r2SCAN with HSE06 band edges predicts that S on O's site in ZnInGaO4 (R3m) (on the 3a site with 1 Ga + 3 Zn neighbours at a mean 1.98 Å) (remark: an unsure finite-size correction; the host's gap may be too narrow) has a transition level (0/6+) above E_v of 1.00 eV and a transition level (0/6+) below E_c of 2.02 eV. HSE gives a defect pair of B substituting for Si and B substituting for Si in α-quartz silicon(IV) oxide (charge-state-specific ground-state geometry) (remark: the pair may not be bound; not checked against measurements) a double acceptor level (2-/1-) above E_v of 3.93 eV, a d(E_T − E_V)/dp, -1/-2 level of -16 meV/GPa and a pressure coefficient of the energy separation from the (-1/-2) level up to the CBM of 121 meV/GPa.